RPBE//rev-vdW-DF2 run on surface reaction cyclo[C(CHC)CHCHCHCHCH](ads) → cyclo[C(CC)CHCHCHCHCH](ads) + H(ads) on Ru(10-15) finished: activation barrier from the adsorbed reactant = 0.95 eV